Crystal, System, Method, Remark, "Surface formation energy (mean of both faces, relative to the equally strained crystal) [J/m^2]", Energy difference ΔE relative to the undeformed monoclinic (P21/c) bulk crystal [meV per cation], Absolute vacuum-level difference between the two surfaces [eV]
"t-Hf0.5Zr0.5O2 (001) slab in vacuum (P42/nmc, 6 cation layers)", "indexing cell: 3.6 × 3.6 × 5.2 Å, cation order: alternating Hf/Zr planes, biaxial strain: +1.5%, adsorbates: none", HSE06 on r2SCAN+rVV10 geometries, not checked against measurements; it may have no barrier to the lower form; only metastable, 1.18, 479.9, 0.00